Computed values

1. Ga2Sn2Bi [P4/mbm], (100)-oriented surface, 12.8 Å thick film: r²SCAN surface formation energy 0.33 J/m^2
2. ordered NbAs0.5P0.5 [Imm2], (010)-oriented surface, 10.2 Å thick film: PET-OMat-S (machine-learned potential) surface formation energy 2.19 J/m^2
3. LaAg3Zn2 [P63/mmc], (10-10)-oriented surface, 3.9 Å thick film: vdW-DF-C09 (remark: doubtful: it includes the strain energy of another functional's geometry) surface formation energy 1.44 J/m^2
4. FeCoNi3 [Cmcm], (001) surface, 13.9 Å film: SevenNet-l3i5 (machine-learned potential) surface formation energy 2.25 J/m^2
5. Zr2PtSi2Ge [Pmn21], (100) surface, 4.0 Å film: PET-OMat-S (machine-learned potential) surface formation energy 1.39 J/m^2
6. CaFeIrP2 [I-4m2], (100)-oriented surface, 5.8 Å thick film: PET-OMat-S (machine-learned potential) (remark: doubtful: the cells may differ in a second way, such as a distortion that only some of them made, so their differences needn't come from the stated change) surface formation energy 1.27 J/m^2
7. HfPo [P63/mmc], (11-20) surface, 3.7 Å film: PET-MAD-S 1.6 (machine-learned potential) surface formation energy 0.57 J/m^2
8. UPtIn [P-62m], (10-10)-oriented surface, 18.9 Å thick film: GGA-PBEsol surface formation energy 1.58 J/m^2
9. zirconium disulfide (ZrS2) [Fd-3m], (001)-oriented surface, 12.9 Å thick film: MACE-MPA-0+D3(BJ) (machine-learned potential) surface formation energy 0.64 J/m^2
10. RhPt [P4/nmm], (101) surface, 10.2 Å film: r²SCAN surface formation energy 2.25 J/m^2
11. GdPt2In [P63/mmc], (10-10)-oriented surface, 11.8 Å thick film: r²SCAN (remark: doubtful: it includes the strain energy of another functional's geometry) surface formation energy 1.61 J/m^2
12. Au4Cu5Zn [C2/m], (010)-oriented surface, 3.9 Å thick film: BLYP (remark: doubtful: it includes the strain energy of another functional's geometry) surface formation energy 0.86 J/m^2
13. TaAu5 [C2/m], (110)-oriented surface, 8.3 Å thick film: HSE (remark: doubtful: it includes the strain energy of another functional's geometry) surface formation energy 1.29 J/m^2
14. NiHfAs2 [Pnma], (001)-oriented surface, 19.4 Å thick film: SevenNet-0 (machine-learned potential) surface formation energy 1.01 J/m^2
15. LiOsF6 [R-3], (10-10)-oriented surface, 4.6 Å thick film: r²SCAN surface formation energy 0.23 J/m^2
16. potassium hexafluorouranate(IV) (K2UF6) [P-62m], (10-10)-oriented surface, 11.3 Å thick film: PBEsol+U (remark: doubtful: it includes the strain energy of another functional's geometry) surface formation energy 0.29 J/m^2
17. CoNi4 [I4/m], (110)-oriented surface, 11.6 Å thick film: MACE-MPA-0 (machine-learned potential) surface formation energy 2.86 J/m^2
18. barium hexaboride (BaB6) [Pm-3m], (311)-oriented surface, 3.8 Å thick film: HSE (remark: doubtful: it includes the strain energy of another functional's geometry) surface formation energy 2.03 J/m^2
19. InGaNSb [Pmn21], (100)-oriented surface, 9.6 Å thick film: r²SCAN+SOC surface formation energy 0.30 J/m^2
20. YCuBC [P4/nmm], (100)-oriented surface, 5.3 Å thick film: r²SCAN surface formation energy 2.10 J/m^2
21. NiSbAs [Pmn21], (100) surface, 9.3 Å film: GGA-PBEsol surface formation energy 1.12 J/m^2
22. Pt2Cu5 [C2/c], (001)-oriented surface, 13.6 Å thick film: r²SCAN surface formation energy 2.07 J/m^2
23. Y3CuAl5 [P-62m], (10-10)-oriented surface, 18.1 Å thick film: r²SCAN surface formation energy 1.34 J/m^2
24. KTl2Br3 [Immm], (010) surface, 9.8 Å film: PET-OMat-S (machine-learned potential) surface formation energy 0.08 J/m^2